Calculated properties

Task: estimate the PBEsol result for the (110) surface of YPbPS (space group P4/mmm) (5.7 Å film).
Answer: mean NN distance 2.721 Å, distance between the top and bottom atomic planes of the slab 2.837 Å and shortest interatomic contact 2.639 Å

Q: What does LDA give for the (0001) surface of titanium silver sulfide (Ti3AgS3) (space group P63/mmc) (6.7 Å thick)?
A: The mean NN distance is 2.344 Å, the distance between the top and bottom atomic planes of the slab is 6.343 Å and the shortest interatomic contact is 2.236 Å.